Simulation summary

[r2SCAN] tetragonal MgPd4PtAs in P4/mmm: Fermi-level DOS projected onto Pd 4d orbitals (per eV per Pd atom) = 0.18, Fermi-level DOS projected onto Pt 5d orbitals (per eV per Pt atom) = 0.18, Fermi-level DOS projected onto As 4s orbitals (per eV per As atom) = 0.046, Fermi-level DOS projected onto As 4p orbitals (per eV per As atom) = 0.31
[r2SCAN] cubic BaRuIn3 in Pm-3m: Fermi-level DOS projected onto Ba 5d orbitals (per eV per Ba atom) = 0.97, Fermi-level DOS projected onto Ru 4d orbitals (per eV per Ru atom) = 0.88, Fermi-level DOS projected onto In 5s orbitals (per eV per In atom) = 0.004, Fermi-level DOS projected onto In 5p orbitals (per eV per In atom) = 0.27
[r2SCAN+rVV10] hexagonal Ba2Au2BiSb in P-6m2: Fermi-level DOS projected onto Ba 5d orbitals (per eV per Ba atom) = 0.019, Fermi-level DOS projected onto Au 5d orbitals (per eV per Au atom) = 0.013, Fermi-level DOS projected onto Bi 6s orbitals (per eV per Bi atom) = 0.003, Fermi-level DOS projected onto Bi 6p orbitals (per eV per Bi atom) = 0.067, Fermi-level DOS projected onto Sb 5s orbitals (per eV per Sb atom) = 0.009, Fermi-level DOS projected onto Sb 5p orbitals (per eV per Sb atom) = 0.034
[r2SCAN+U] hollandite RbCr4O8: Fermi-level DOS projected onto Cr 3d orbitals (per eV per Cr atom) = 0.34, Fermi-level DOS projected onto O 2p orbitals (per eV per O atom) = 0.15
[r2SCAN] AgMnS2 in Cm: Fermi-level DOS projected onto Ag 4d orbitals (per eV per Ag atom) = 0.046, Fermi-level DOS projected onto Mn 3d orbitals (per eV per Mn atom) = 0.32, Fermi-level DOS projected onto S 3p orbitals (per eV per S atom) = 0.26
[r2SCAN] tetragonal ScTiCo4Al2 in P4/mmm: Fermi-level DOS projected onto Sc 3d orbitals (per eV per Sc atom) = 0.20, Fermi-level DOS projected onto Ti 3d orbitals (per eV per Ti atom) = 0.27, Fermi-level DOS projected onto Co 3d orbitals (per eV per Co atom) = 0.21, Fermi-level DOS projected onto Al 3p orbitals (per eV per Al atom) = 0.18
[r2SCAN] Sr4PdAg2 in C2/m: Fermi-level DOS projected onto Sr 4d orbitals (per eV per Sr atom) = 0.44, Fermi-level DOS projected onto Pd 4d orbitals (per eV per Pd atom) = 0.037, Fermi-level DOS projected onto Ag 4d orbitals (per eV per Ag atom) = 0.020
[r2SCAN] rhombohedral Ca3Pt7Cu2 in R-3m: Fermi-level DOS projected onto Ca 3d orbitals (per eV per Ca atom) = 0.15, Fermi-level DOS projected onto Pt 5d orbitals (per eV per Pt atom) = 0.60, Fermi-level DOS projected onto Cu 3d orbitals (per eV per Cu atom) = 0.22